At the HSE06 level, a Si vacancy near the interface of HfO2/SiO2 on Si0.75Ge0.25(001) strained to Si (1.6 Å into the Si0.75Ge0.25 from interface 4, the lower (001) face of Si0.75Ge0.25 against SiO2, at a site bonded to 4 Si) (remark: one site in one model; includes a wider rearrangement of the stack; not converged with the cell's size; this method missed its lab check) shows an effective electron correlation energy, U_eff, of the defect in charge state -1 of 0.47 eV.
At the HSE06 level, the O interstitial at SiO2/polar GaN interfaces (5.1 Å into the GaN from interface 2, the N face, (000-1), of GaN against SiO2, bonded to 4 Ga at charge +2, bonded to 3 Ga at charge -2) (remark: one site in one model; includes a wider rearrangement of the stack; the defect moves or rebonds away from this site; this method missed its lab check) shows an effective electron correlation energy, U_eff, of the defect in charge state +1 of 0.00 eV and an effective electron correlation energy, U_eff, of the defect in charge state 0 of 1.92 eV.
At the HSE06 level, O_i in a-In-Zn-O (In:Zn = 5:1) (at a site where it relaxes in charge state 0 to a peroxide ion, with O–In bonds of 2.12 and 2.19 Å on one O and 2.18 and 2.42 Å on the other) (remark: a learned potential made the glass; not checked against measurements, and a related check on crystals missed; a single hole may be bound too weakly; one site in one model) shows an effective electron–electron correlation energy U of -1.21 eV.
At the r2SCAN level, H interstitial defect in the vicinity of the monoclinic HfO2(001)/a-SiO2 interface (amorphous SiO2 layer, 0.2 Å away from interface 2, bonded to 1 oxygen when the charge is +2, and to 1 hafnium and 1 silicon when it is -1) (remark: one site in one model; includes a wider rearrangement of the stack; its rebonding leaves an atom further out short of a bond; the H stays a proton, with its electrons on the stack's own atoms; the same calculation in HSE06 missed its lab check) shows an effective electron correlation energy, U_eff, of the defect in charge state +1 of 4.83 eV and an effective electron correlation energy, U_eff, of the defect in charge state 0 of -1.07 eV.
According to HISS, a C vacancy near the interface of nitrided SiO2 on the polar faces of 4H-SiC (3.2 Å into the 4H-SiC from interface 2, the C face, (000-1), of 4H-SiC against nitrided SiO2, at a site bonded to 4 Si) (remark: one site in one model; includes a wider rearrangement of the stack; the carrier is trapped on other atoms nearby; involves a charge that breaks a bond of the interface's own; the same calculation in HSE06 missed its lab check) has an effective electron correlation energy, U_eff, of the defect in charge state 0 of 1.14 eV and an effective electron correlation energy, U_eff, of the defect in charge state -1 of 0.76 eV.
At the HISS level, the oxygen vacancy near the interface between amorphous Al2O3 and ZnO(11-20) (a-Al2O3 side, 1.7 Å from interface 1, site with 3 Al nearest neighbors) (remark: one site in one model; a nearby site is lower; a lower state of another sort isn't counted; a lower structure may be missing; the same calculation in HSE06 missed its lab check) shows an effective electron correlation energy, U_eff, of the defect in charge state +1 of -0.55 eV.
At the HISS level, an Al vacancy near the interface of a Si3N4 layer on the polar faces of Al0.25Ga0.75N (interface 1 (Si3N4 against metal-polar (0001) Al0.25Ga0.75N), 5.8 Å into Al0.25Ga0.75N, bonded to 4 N) (remark: one site in one model; the same calculation in HSE06 missed its lab check) shows an effective electron correlation energy, U_eff, of the defect in charge state -1 of 0.57 eV and an effective electron correlation energy, U_eff, of the defect in charge state -2 of 0.49 eV.
At the r2SCAN level, a P-site vacancy close to the Al2O3/InP(001) interface (In-terminated substrate) (7.9 Å into the InP from interface 2, the lower cation-terminated (001) face of InP against Al2O3, at a site bonded to 4 In) (remark: one site in one model; the same calculation in HSE06 missed its lab check) shows an effective electron correlation energy, U_eff, of the defect in charge state +2 of -0.28 eV, an effective electron correlation energy, U_eff, of the defect in charge state +1 of 0.93 eV, an effective electron correlation energy, U_eff, of the defect in charge state 0 of -0.18 eV and an effective electron correlation energy, U_eff, of the defect in charge state -1 of 0.84 eV.
According to HISS, interstitial H atom in the vicinity of the a-Al2O3/a-SiO2 interface (d = 3.0 Å from interface 1 into a-Al2O3, bonding: 1 O (q = +1), 2 Al (q = -1)) (remark: one site in one model; includes a wider rearrangement of the stack; the H stays a proton, with its electrons on the stack's own atoms; its depth differs with its charge; the same calculation in HSE06 missed its lab check) has an effective electron correlation energy, U_eff, of the defect in charge state 0 of -1.84 eV.
At the HISS level, an As-vacancy defect near the interface of pseudomorphically strained In0.5Al0.5As on In0.5Ga0.5As(001) (z = 5.1 Å into In0.5Al0.5As, with z = 0 at interface 1, site surrounded by 2 Al and 2 In nearest neighbours) (remark: one site in one model; includes a wider rearrangement of the stack; the same calculation in HSE06 missed its lab check) shows an effective electron correlation energy, U_eff, of the defect in charge state -1 of 0.49 eV.
At the HSE06 level, a near-interface Ga vacancy, HfO2 on (110) GaAs (5.0 Å deep in GaAs at the lower interface 2, GaAs(110)/HfO2, 4 As neighbours) (remark: one site in one model; the defect moves or rebonds away from this site; this method missed its lab check) shows an effective electron correlation energy, U_eff, of the defect in charge state +2 of -0.63 eV and an effective electron correlation energy, U_eff, of the defect in charge state +1 of 1.23 eV.
At the r2SCAN level, an O vacancy near the interface of monoclinic ZrO2(001) on amorphous SiO2 (distance from interface 2 into m-ZrO2: 2.6 Å, site bonded to 4 zirconium atoms) (remark: one site in one model; the same calculation in HSE06 missed its lab check) shows an effective electron correlation energy, U_eff, of the defect in charge state +1 of 0.21 eV.
At the HSE06 level, interstitial O atom in the vicinity of the a-La2O3/a-SiO2 interface (1.8 Å inside a-La2O3 from interface 1, La coordination number 4 (q = +2) and 4 (q = -2)) (remark: one site in one model; includes a wider rearrangement of the stack; the defect moves or rebonds away from this site; not converged with the cell's size; this method missed its lab check) shows an effective electron correlation energy, U_eff, of the defect in charge state 0 of 1.64 eV and an effective electron correlation energy, U_eff, of the defect in charge state -1 of -1.35 eV.
At the DD-PBE0 level, substitutional N on the O site in amorphous Ga-Zn-O (Ga:Zn = 5:1) (at the position of a host O atom formerly bound to Ga (1.84 Å), Ga (1.88 Å) and Ga (1.90 Å)) (remark: a learned potential made the glass; not checked against measurements, and a related check on crystals missed; a single hole may be bound too weakly; one site in one model) shows an effective electron–electron correlation energy U of 0.69 eV.
According to r2SCAN, interstitial O atom in the vicinity of the a-HfO2/a-Al2O3 interface (d = 5.1 Å from interface 2 into a-Al2O3, bonding: 2 O (q = +2), 3 Al (q = -2)) (remark: one site in one model; the defect moves or rebonds away from this site; its depth differs with its charge; the same calculation in HSE06 missed its lab check) has an effective electron correlation energy, U_eff, of the defect in charge state +1 of -0.44 eV and an effective electron correlation energy, U_eff, of the defect in charge state 0 of 1.36 eV.
At the HSE06 level, (O2)_i in amorphous In–Ga–Zn–O (In:Ga:Zn = 1:4:1) (mean over sites beside voids) (remark: a learned potential made the glass; not checked against measurements, and a related check on crystals missed) shows an effective electron–electron correlation energy U of 0.13 eV.